Simulation summary

Si, pair made of a substitutional Ga impurity and a substitutional S impurity (Ga_Si–S_Si), charge 0, spin 1/2, about C3v symmetry, nucleus: Si with 4 Si at 2.36 Å, 4.5 Å from the atom with the most spin, mean of 3 alike | HSE06 (remark: probably depends on the cell's size) | N↑ − N↓ in the atom's Voronoi cell: 0.001 electrons | s-projected spin magnetization within the atom's PAW sphere: 0.001 electrons
o-HfO2 in Pca21, No. 29, pair made of a N-for-O substitution and a Sr-for-Hf substitution (N_O–Sr_Hf), charge 0, spin 1/2, on the O site with 3 Hf at a mean 2.10 Å, about C1 symmetry, nucleus: Hf with 7 O at 2.02 to 2.34 Å, 2.97 Å from the atom with the most spin | HSE06 (remark: the electron may be partly the host's own) | N↑ − N↓ in the atom's Voronoi cell: 0.008 electrons | local p-channel spin population (PAW-sphere projection): 0.001 electrons | integrated d spin density inside the atomic PAW sphere: 0.006 electrons
4H-SiC in P63mc, Si on C's site next to interstitial O, 4H polytype, charge +1, spin 1/2, on the quasi-cubic site of C, about C1 symmetry, nucleus: C with 4 Si at 1.89 to 1.91 Å, 2.88 Å from the atom with the most spin | r2SCAN on HSE06 geometries (remark: this charge is never the stable one) | N↑ − N↓ in the atom's Voronoi cell: 0.150 electrons
hafnium zirconium oxide (HfZrO4) in Pc, No. 7, pair made of a F-for-O substitution and a La-for-Zr substitution (F_O–La_Zr), polar orthorhombic phase, Hf and Zr in alternate (001) planes, charge -1, spin 1/2, on the O site with 1 Hf and 2 Zr at a mean 2.11 Å, about C1 symmetry, nucleus: F with 1 Zr at 2.17 Å, 1 Hf at 2.18 Å and 1 La at 2.45 Å, part of the defect, 2.17 Å from the atom with the most spin | r2SCAN on HSE06 geometries (remark: this charge is never the stable one) | N↑ − N↓ in the atom's Voronoi cell: 0.020 electrons